Zn6HgTe7 (R3m) | Stillinger-Weber (force field) | K0: 50 GPa
Co2GeNi2Si (#6) | PET-OMat-S (machine-learned potential) | K0: 191 GPa